DFT results

* VWTa2C4 (#166): LDA (VWN) calculated band gap 0.00 eV